DFT results

r2SCAN with a full core hole gives an O atom (neighbours Ga at 1.90 Å (which has 5 O), In at 2.01 Å (4 O), In at 2.03 Å (5 O); 2.67 Å from the defect) at an O vacancy (charge 0; the missing O was bonded to 4 In; nearest metals In at 1.9 Å, In at 2.3 Å, In at 2.6 Å, In at 2.6 Å and In at 2.8 Å) in amorphous multicomponent oxide with In, Ga and Zn cations in a mole ratio of 3:1:1 (1 eV broadening, energy scale calibrated to ZnO's measured peak) (remark: such values missed their lab check; a learned potential made the glass; it may ionize in a larger cell) a position of the 5th of 5 absorption peaks at the O K edge of 546.7 eV.